Task: estimate the r2SCAN result for CsAu$_{3}$Se$_{2}$ in P-3m1 ((10-10) biaxial strain, ε = -0.75%).
Answer: softest optical mode frequency at q = 0 (negative if unstable) 35.52 cm⁻¹

Task: estimate the SevenNet-l3i5 (machine-learned potential) result for Cd2SeTe in P3m1 (+1.5% biaxial strain in the (0001) plane).
Answer: softest optical mode frequency at q = 0 (negative if unstable) 30.78 cm⁻¹

Task: estimate the PET-OMAD-S (machine-learned potential) result for CaB$_{6}$ in Pm-3m.
Answer: softest optical mode frequency at q = 0 (negative if unstable) 113.0 cm⁻¹

Task: estimate the MACE-MPA-0 (machine-learned potential) result for NaLiAl2O4 in C2221.
Answer: softest optical mode frequency at q = 0 (negative if unstable) 86.97 cm⁻¹

Q: What does PBEsol give for Na$_{3}$BiO$_{4}$ in Cmmm ((001) biaxial strain, ε = -1.6%)?
A: The softest optical mode frequency at q = 0 (negative if unstable) is 66.19 cm⁻¹.

Task: estimate the MACE-MPA-0 (machine-learned potential) result for CeTi2Si2Sb in P4mm.
Answer: softest optical mode frequency at q = 0 (negative if unstable) 66.66 cm⁻¹

Q: What does PET-MAD-S 1.6 (machine-learned potential) give for ordered CoGa$_{0.5}$Al$_{0.5}$ in P4/mmm ((100) biaxial strain, ε = +0.8%)?
A: The softest optical mode frequency at q = 0 (negative if unstable) is 192.5 cm⁻¹.

Q: What does PBE+D3(BJ) give for ordered GaP$_{0.5}$Sb$_{0.5}$ in P-4m2 ((001) biaxial strain, ε = +1%)?
A: The softest optical mode frequency at q = 0 (negative if unstable) is 66.68 cm⁻¹.

Q: What does PBEsol give for RuIrGeSi in P4mm ((001) biaxial strain, ε = +1%)?
A: The softest optical mode frequency at q = 0 (negative if unstable) is 55.34 cm⁻¹.

Task: estimate the PW91 result for Mg$_{2}$CdZnO$_{4}$ in P4/mmm ((100) biaxial strain, ε = -1.5%).
Answer: softest optical mode frequency at q = 0 (negative if unstable) 113.8 cm⁻¹

Task: estimate the GFN1-xTB (tight binding) result for CuPt-ordered In$_{0.5}$Ga$_{0.5}$P (-3.6% equibiaxial strain in (10-10), other strain components zero).
Answer: softest optical mode frequency at q = 0 (negative if unstable) 35.53 cm⁻¹

Q: What does LDA+U give for ordered Mg$_{0.5}$Zn$_{0.5}$O in P4/mmm ((001) biaxial strain, ε = +3%)?
A: The softest optical mode frequency at q = 0 (negative if unstable) is 161.6 cm⁻¹.

Task: estimate the LDA result for ordered In$_{0.5}$Ga$_{0.5}$Se in R3m ((0001) biaxial strain, ε = -1%).
Answer: softest optical mode frequency at q = 0 (negative if unstable) 47.45 cm⁻¹

Q: What does MEAM (force field) give for hcp Cu ((0001) biaxial strain, ε = -1.6%)?
A: The softest optical mode frequency at q = 0 (negative if unstable) is 104.3 cm⁻¹.

Q: What does PBEsol give for RuO$_{2}$ in P4$_{2}$/mnm (P = 6 GPa)?
A: The softest optical mode frequency at q = 0 (negative if unstable) is 166.5 cm⁻¹.

Task: estimate the PBEsol result for Na$_{2}$BaNI in P4/mmm.
Answer: softest optical mode frequency at q = 0 (negative if unstable) 48.41 cm⁻¹

Q: What does WC give for RbF in P63/mmc?
A: The softest optical mode frequency at q = 0 (negative if unstable) is 59.13 cm⁻¹.

Task: estimate the PBEsol result for BAlAsSb in P3m1.
Answer: softest optical mode frequency at q = 0 (negative if unstable) 52.59 cm⁻¹

Q: What does PBE give for MgZnSn2O6 in R3?
A: The softest optical mode frequency at q = 0 (negative if unstable) is 114.0 cm⁻¹.

Task: estimate the r2SCAN result for PNbS4 in I-4 (+2% biaxial strain in the (001) plane).
Answer: softest optical mode frequency at q = 0 (negative if unstable) 108.9 cm⁻¹

Q: What does MACE-MPA-0 (machine-learned potential) give for AlW in Cmmm (constrained to the TiW lattice)?
A: The softest optical mode frequency at q = 0 (negative if unstable) is -91.05 cm⁻¹.

Q: What does LDA give for TaSi in P6$_{3}$/mmc?
A: The softest optical mode frequency at q = 0 (negative if unstable) is 64.35 cm⁻¹.

Q: What does PBEsol give for RbPbI$_{2}$Br in P4/mmm (P = 4 GPa)?
A: The softest optical mode frequency at q = 0 (negative if unstable) is -32.58 cm⁻¹.

Task: estimate the SevenNet-0 (machine-learned potential) result for AsNbO$_{4}$ in Cmmm.
Answer: softest optical mode frequency at q = 0 (negative if unstable) -315.8 cm⁻¹